Task: estimate the r²SCAN with HSE06 band edges result for Ir on the Pb site (IrPb) in tetragonal PbTiO$_3$ in P4mm, tetragonal (remark: such peaks were too low in GaN).
Answer: emission peak if radiative (electron capture at charge 0) 0.97 eV

Q: What does r²SCAN+rVV10 with HSE06 band edges give for interstitial Pd (Pd$_{i}$) in As$_2$Se$_3$ in C2/m, monoclinic (remark: a lower state may be missing; such peaks were too low in GaN; this method missed its lab check on levels)?
A: The emission peak if radiative (electron capture at charge +2) is 0.66 eV.

Task: estimate the r²SCAN with HSE06 band edges result for interstitial P in ceria (CeO2) in Fm-3m (remark: a lower state may be missing; such peaks were too low in GaN).
Answer: emission peak if radiative (hole capture at charge +1) 2.13 eV

Q: What does r²SCAN+rVV10 with HSE06 band edges give for Mo on Zn's site in MgZnSe2 in P-4m2 (an ordered alloy) (remark: such peaks were too low in GaN)?
A: The emission peak if radiative (hole capture at charge 0) is 1.31 eV.

Q: What does r²SCAN with HSE06 band edges give for Sb on the Mg site (SbMg) in normal spinel MgAl$_2$O$_4$ (remark: such peaks were too low in GaN)?
A: The emission peak if radiative (electron capture at charge +2) is 3.14 eV.

Q: What does r²SCAN with HSE06 band edges give for Ce on Al's site in rhombohedral LaAlO3 in R-3c (remark: such peaks were too low in GaN; not checked against measurements)?
A: The emission peak if radiative (hole capture at charge 0) is 3.47 eV.